DFT results

Co₂AlGe₂ in P4/nmm / r2SCAN+rVV10 / compression modulus: 152 GPa
LuTiO₃ perovskite / r2SCAN+U / compression modulus: 189 GPa
WMoO₆ in R-3 / r2SCAN+U / compression modulus: 56 GPa
InGe₃Te in R-3m / r2SCAN+rVV10 / compression modulus: 38 GPa
Y2ThRu6 in R-3m / r2SCAN / compression modulus: 174 GPa
La₂Ge in I4/mmm / r2SCAN / compression modulus: 50 GPa
PdP₃ in Im-3 / r2SCAN / compression modulus: 115 GPa
GeSiAs₂ in Cm / r2SCAN+rVV10 / compression modulus: 33 GPa